Computed values

formula & system & method & remark & solution energy (taking up bixbyite Sc2O3 and giving off monoclinic HfO2) [eV per Sc] \\
\hline
polar o-phase (Pca21) Hf$_{0.5}$Zr$_{0.5}$O$_{2}$ (001) film with 6 layers of metal ions and vacuum on both sides & P along c, Hf/Zr alternating planes, 1×2, +P face capped with 2 OH⁻ and −P face with 2 H⁺, 2×Sc_Hf and 1×V_O per 53 Å² cell, dopants in the topmost cation layer at the OH⁻-capped +P face & r²SCAN on r²SCAN+rVV10 geometries & not checked against measurements; includes a lasting rearrangement of the host & 0.033 \\